Simulation summary

## AuCoIn3(11-20) slab (P3m1), film 9.0 angstroms in thickness
DFT (PBEsol) results
workfunction: 4.43 eV

## AlIr4, (100)-oriented slab, t_film ≈ 9 Å, surface ∥ parent {310}_cubic, outermost Ir → Pt
HSE12s results
workfunction: 5.02 eV

## CaGa3Zn(100) slab (I4mm), film 4.1 angstroms in thickness
HSE06 hybrid DFT results
workfunction: 4.05 eV

## CaY4Rh5 (P4/mmm), (110) surface, 4.8 Å film
HSE12s results
workfunction: 3.22 eV

## Mg6Pd5Sn (Immm), (001) surface, 13.3 Å film
DFT (PBEsol) results
workfunction: 4.05 eV

## C54 Si2Ti(110) slab (Fddd), film 8.2 angstroms in thickness
r2SCAN meta-GGA results
workfunction: 3.99 eV
experimental value: Si2Ti (Fddd): work function = 3.95 eV

## Se2SnTa(11-20) slab (P-6m2), film 5.1 angstroms in thickness
r²SCAN+SOC results
workfunction: 4.69 eV

## CF2Ti2 (P-3m1), atomically thin sheet, 1-layer slab
rVV10 results
workfunction: 4.90 eV

## C5HfNb2Ta2(100) slab (C2/m), film 10.6 angstroms in thickness
MGGAC results
workfunction: 3.80 eV

## Ag3Co2Cu(11-20) slab (P3m1), film 4.0 angstroms in thickness
HSE06 hybrid DFT results
workfunction: 4.13 eV

## C2HfTa(100) slab (P4/nmm), film 8.0 angstroms in thickness
DFT-LDA results
workfunction: 4.08 eV

## Co3Ga2Mn(010) slab (Cmmm), film 5.9 angstroms in thickness
HSE06 hybrid DFT results
remark: doubtful
workfunction: 4.63 eV

## Ir3Pt(110) slab (P4/mmm), film 9.6 angstroms in thickness
DFT (PBEsol) results
workfunction: 5.67 eV

## Al6Co5Ir(010) slab (Cmmm), film 12.1 angstroms in thickness
DFT (PBEsol) results
workfunction: 4.95 eV

## BiScZr, (001)-oriented slab, about 8 Å thick, orientation given in the ordered crystal's axes, with lithium in place of the outermost scandium
r2SCAN meta-GGA results
workfunction: 3.90 eV

## Fe5Mn3(11-20) slab (R-3m), film 3.6 angstroms in thickness
DFT (PBEsol) results
remark: not the ground state; doubtful
workfunction: 4.51 eV